vdW-DF3-opt1 gives TaMo3Se6Te2 in Cm, #8 (remark: doubtful: it includes the strain energy of another functional's geometry) an energy of formation of -0.6 eV per atom.